Computed values

1. formation of [VO2(C4H4O6)(H2O)]⁻ and H2O from [VO2(OH)2]⁻ and C4H6O6 in aqueous media, ligand, in any protonation state: L-tartrate: ωB97M-V/SMD//B3LYP-D4 with no outer waters (remark: not checked against measurements, and ωB97M-V/SMD's mean absolute error on binding constants is 8.1 log units) log K_eq at 25 °C 2.2, ΔG°_rxn(25 °C) -12.7 kJ mol⁻¹